Computed values

Calculations on Bi2InGaC2O2 [P3m1] (on the lattice of Y2InGaC2O2) with HLE17 yield a harmonic average of the effective mass of holes over crystal directions of 0.752 m_0.

With r2SCAN+D3(BJ), we obtain for C₁₂H₁₆CdN₂O₈ [C2/m] (under 1.5 GPa) (remark: doubtful) a harmonic average of the effective mass of holes over crystal directions of 3.729 m_0.